Cu (Fm-3m, cubic), decohesion at a (111) layer of ruthenium atoms substituting for copper, Ru areal density 4.52 nm⁻², i.e. 1 per 4 in-plane primitive cells, uncharged cell, interlayer spacing 2.06 Å at the cut / r2SCAN+rVV10 on r2SCAN geometries (remark: not checked against measurements) / energy per unit cross-sectional area to cleave into two relaxed surfaces: 4.00 J/m^2